Compound  Symmetry  Case  Functional  Remark  Result
Mo(110) with one threefold-site O atom per two top-layer Mo atoms (2×1 periodicity)  -  surface O atom (bonded to 3 Mo, and to Zr of the adsorbate; 0.2 Å above the adsorbate-free surface's top heavy atom; one of 2 alike) beside reacted Zr(NEtMe)4 (split into C9H24N3Zr (on Mo and O) and C3H8N (on Mo)), coverage 0.55 per nm²  PBEsol ΔSCF on r2SCAN+rVV10 geometries  its lab check passed, but had no case like this; other products may be lower  core-level O 1s binding energy (from the Fermi level, calibrated to one measured line) 530.76 eV
clean α-quartz SiO2(0001) with its dangling bonds closed by Si-O-Si linkages  -  reaction ZrCp(NMe2)3 → Zr(C5H5)(NMe2)2* + NMe2* (dissociative adsorption), 1.44 nm² cell  r2SCAN+rVV10  another bond may react more easily; may be largely strain  zero-point correction to the reaction energy (from the separated reactants to the product) 0.06 eV
AlN(0001) with 75% of the surface Al atoms terminated by NH2 and 25% by NH3, after replacement of 9.0 NH2/nm² with Br  -  1.00 nm² cell  rev-vdW-DF2//r2SCAN+rVV10  a rebuilt layer, which a real surface needn't reach; the polar slab has an unscreened field  shift of the vacuum level from the unmodified surface (against the potential deep in the slab) 3.02 eV
gas-phase ion-pair formation e⁻ + InCl(NMe2)2 → InCl(NMe2)⁻ + NMe2⁺ (rearranged) + e⁻  -  -  B2GP-PLYP-D3(BJ)//ωB97X-D3(BJ)  not checked against measurements  thermochemical threshold energy at 0 K 5.42 eV
gaseous SiMe(CF3)  -  name: methyl(trifluoromethyl)silicon  G0W0@ωB97X-D3(BJ)//ωB97X-D3(BJ)  -  binding energy of occupied level 7 (counted from the highest, with levels of like energy grouped) 15.6 eV; binding energy of occupied level 8 (counted from the highest, with levels of like energy grouped) 16.5 eV; binding energy of occupied level 9 (counted from the highest, with levels of like energy grouped) 19.6 eV; binding energy of occupied level 10 (counted from the highest, with levels of like energy grouped) 19.6 eV
P at the coincidence-site interface formed by joining Cu(111) to Ti(0001)  -  one solute atom per 0.66 nm², matched at 4:3 surface cells, rotated by 30°, Ti strained by -0.6% and -0.6%  r²SCAN  not checked against measurements; an idealized interface, with no sites tried inside the Ti  segregation energy from a substitutional site in bulk Cu (negative if bound) (most stable site) -0.74 eV
N3Nb4  I4/mmm  Pt diffusion by exchange with a vacancy, on Nb's site, paired with a vacancy of Nb  r²SCAN  not checked against measurements; activation energies built on it missed their lab check  migration barrier (within the (001) plane) 4.00 eV; upper bound on the migration barrier (in all three dimensions) 4.33 eV; top of the highest hop in which the guest moves (above the lowest guest-vacancy pair) 1.93 eV
reaction ZrCp2Cl2* + AlI3* → ZrCp2Cl* + AlClI3* on Al-terminated D023-ZrAl3(110)  -  -  harmonic transition-state theory on rev-vdW-DF2  this method missed its lab check on barriers; only an estimate, as no saddle converged; further bonds break past the saddle  log10 of the backward rate constant in s⁻¹ (300 °C, per site at unit coverages) 13.1
(OH + H)/GaN(10-10) (1 OH per top Ga site, 1 H per top N site)  -  etch step *Ga + *NH2 + HBr(g) → *Ga-Br + NH3(g) (HBr turning NH2 into NH3; once the site has reacted with 1 HBr), 0.99 nm² cell  r2SCAN+rVV10  -  highest occupied level of the slab (before the step, relative to vacuum) -6.89 eV; lowest unoccupied level of the slab (before the step, relative to vacuum) -4.01 eV
monoclinic HfO2  P21/c  Ag on Hf's site, charge +2, spin 1/2, about C1 symmetry, nucleus: Hf with 7 O at 2.02 to 2.24 Å, 2.15 Å from the atom with the most spin  HSE  -  net spin on the atom (in its Voronoi cell) -0.011 electrons; net s spin on the atom (in its PAW sphere) -0.001 electrons; net p spin on the atom (in its PAW sphere) -0.001 electrons; net d spin on the atom (in its PAW sphere) -0.011 electrons
reaction Co(Me-amd)2(g) + 2/3 Si3H8(g) → CoSi2(s) + 2 CH3CHNCH3(g) + 2 HCN(g) + 11/3 H2(g)  -  Me-amd: N,N'-dimethylacetamidinate  ωB97M-V with measured sublimation enthalpies and rev-vdW-DF2's formation energy of the solid  this method missed its lab check  reaction enthalpy at 298 K 0.11 eV
Ge(111), with one H on each top Ge atom  -  etch step (*Ge)3Ge(NH2) + HF(g) → (*Ge)2GeF(NH2) + *GeH (HF breaking the Ge-Ge back bond), 1.25 nm² cell  r2SCAN+rVV10  -  zero-point correction to the activation barrier (from the adsorbed state) -0.17 eV; zero-point correction to the transition-state energy (relative to the separated reactants) -0.07 eV; zero-point correction to the adsorption energy before reaction 0.1 eV; zero-point correction to the reaction energy (from the separated reactants to the product) 0.01 eV